With DFT-r2SCAN, we obtain for Ag at the Σ19 (116)[1-10] symmetric tilt grain boundary in bcc Mo (one solute atom per 0.61 nm²) (remark: not checked against measurements) a free-surface segregation energy, ΔE_seg^FS, relative to substitutional solute in bulk Mo, for the lowest-energy site on either fracture surface (negative = segregation favored) of -2.73 eV.